Calculated properties

reaction Al(C2H5)* + H* → Al* + C2H6* on Al/Cu-terminated η2-CuAl(001) (axes b < c < a) | harmonic transition-state theory on optB88-vdW//rev-vdW-DF2 (remark: the same calculation in rev-vdW-DF2 missed its lab check on barriers) | log10 of the site-normalized backward rate constant in s⁻¹ at unit coverages, 300 °C: -0.2
Si–Sb bond cleavage in SiF3–SbH2 (cluster model of Sb-doped Si) by aqueous OH⁻, 1 M etchant, 3 more waters treated explicitly, associative channel | r2SCAN-D4/SMD//B3LYP-D4 (remark: this method missed its lab check; no saddle was found, so a constrained structure stands in for it) | ΔG at 25 °C from the separated reactants to the first transition state (Si–O bond formation with hydrogen transfer): 33.8 kJ mol⁻¹